crystal; case; theory; remark; out-of-plane electric field in the film (negative if it opposes the polarization) [MV/cm]
MFM capacitor at 0 V (ferroelectric: Pca21 ZrO2 (111), both electrodes: Al (111)); 6 cation planes thick, fcc Al strained to fit the film, abrupt single-domain model, polarization counted from cubic fluorite; RPBE on r2SCAN+rVV10 geometries; not checked against measurements; 0.7